SrAu2ZnGa2 (P-3m1) by r2SCAN → permittivity at 633 nm (ε1) -1.2, permittivity at 633 nm (ε2) 19
Pt1 Sc1 Zn3 (P2₁/m) by r2SCAN → permittivity at 633 nm (ε1) -7.5, permittivity at 633 nm (ε2) 24
H2 Li2 Pd1 (I4/mmm) by r2SCAN → permittivity at 633 nm (ε1) -6.0, permittivity at 633 nm (ε2) 3.2
NbMnAl2 (P4/mmm) by r2SCAN → permittivity at 633 nm (ε1) -0.65, permittivity at 633 nm (ε2) 21
Ga2 La3 Zn1 (P4/mmm) by r2SCAN → permittivity at 633 nm (ε1) -1.6, permittivity at 633 nm (ε2) 22
Hf1 Ir2 Ta1 (P4/mmm) by r2SCAN → permittivity at 633 nm (ε1) 9.3, permittivity at 633 nm (ε2) 16
Ni3Be2Si2 (R3m) by r2SCAN → permittivity at 633 nm (ε1) -8.9, permittivity at 633 nm (ε2) 12
Ag1 Sn1 Sr1 (Pnma) by r2SCAN → permittivity at 633 nm (ε1) 9.4, permittivity at 633 nm (ε2) 15
Mg4PtCu2 (R-3m) by r2SCAN → permittivity at 633 nm (ε1) -16, permittivity at 633 nm (ε2) 21
Ca3 S4 Y1 (Pmmm) by r2SCAN → permittivity at 633 nm (ε1) 1.6, permittivity at 633 nm (ε2) 0.56
In3 Pd2 Y2 (C2/m) by r2SCAN → permittivity at 633 nm (ε1) -3.9, permittivity at 633 nm (ε2) 15
Nb2Pd (P4/nmm) by r2SCAN → permittivity at 633 nm (ε1) -0.23, permittivity at 633 nm (ε2) 32
Ga2 In3 Ni4 (C2/m) by r2SCAN → permittivity at 633 nm (ε1) -1.4, permittivity at 633 nm (ε2) 16
B1 Ca1 Ni4 (P6/mmm) by r2SCAN → permittivity at 633 nm (ε1) -5.2, permittivity at 633 nm (ε2) 18
ZrSbSe (Immm) by r2SCAN → permittivity at 633 nm (ε1) 5.8, permittivity at 633 nm (ε2) 16
CaAg2Zn3 (P6/mmm) by r2SCAN → permittivity at 633 nm (ε1) -13, permittivity at 633 nm (ε2) 8.1
Ir1 La2 Rh3 (R3̄m) by r2SCAN → permittivity at 633 nm (ε1) -11, permittivity at 633 nm (ε2) 26
EuGe2-type barium disilicide by r2SCAN → permittivity at 633 nm (ε1) 7.9, permittivity at 633 nm (ε2) 13
C2 Ga1 Sb1 Ti4 (P6̄m2) by r2SCAN → permittivity at 633 nm (ε1) -3.1, permittivity at 633 nm (ε2) 18
Al1 Cr4 V1 (F4̄3m) by r2SCAN → permittivity at 633 nm (ε1) -1.2, permittivity at 633 nm (ε2) 41
Ca1 La1 Ni1 O4 (I4mm) by r²SCAN+U → permittivity at 633 nm (ε1) 2.4, permittivity at 633 nm (ε2) 2.8
Ga2 Rh1 Ru1 Y1 (I4̄m2) by r2SCAN → permittivity at 633 nm (ε1) -1.8, permittivity at 633 nm (ε2) 19
Ba1 Bi2 Sn4 (C2/m) by r²SCAN+rVV10 → permittivity at 633 nm (ε1) -16, permittivity at 633 nm (ε2) 31
Ca2Cu7Al (P-4m2) by r2SCAN → permittivity at 633 nm (ε1) -14, permittivity at 633 nm (ε2) 8.1